DFT results

H_O in low-density a-InGaZnO4 (5.53 g/cm³), EF at the CBM, chemical potentials referenced to ½O2 and ½H2 by HISS (remark: a learned potential made the glass; not checked against measurements) → standard deviation over sites of the formation energy (charge +1) 0.42 eV
substitutional F at the O site in a-InGaZnO with In:Ga:Zn = 1:1:2, EF at the CBM, chemical potentials referenced to ½F2 and ½O2 by DD-PBE0 (remark: a learned potential made the glass; not checked against measurements) → standard deviation over sites of the formation energy (charge +1) 0.26 eV
oxygen interstitial (O_i) in a-In-Ga-Zn-O with In:Ga:Zn = 1:1:4, EF at the CBM, referenced to ½O2 by HSE06 (remark: a learned potential made the glass; not checked against measurements, and a related check on crystals missed) → standard deviation over sites of the formation energy (charge 0) 0.21 eV, standard deviation over sites of the formation energy (charge -2) 0.40 eV
two H trapped at one O vacancy in amorphous In–Ga–Zn–O with an In:Ga:Zn cation ratio of 3:1:1, EF at the CBM, chemical potentials referenced to ½O2 and ½H2 by HISS (remark: a learned potential made the glass; not checked against measurements) → standard deviation over sites of the formation energy (charge +2) 0.73 eV, standard deviation over sites of the formation energy (charge 0) 0.66 eV